DFT results

Crystal  Symmetry  System  Theory  Remark  Result
Cu<sub>2</sub>GaInTe<sub>4</sub>  I-4  biaxially strained by +2.25% in the (110) plane  DFT (PBEsol)  -  ΔE vs. the undeformed cell 8.529 meV/atom; avg. in-plane stress (+ = tension) 2.100 GPa
SnGe2SiS8  P-4  on the lattice of SnGe2SiSe8  MACE-MPA-0 (machine-learned potential)  without LO-TO splitting  maximum zone-center phonon frequency (no LO-TO splitting) 434 1/cm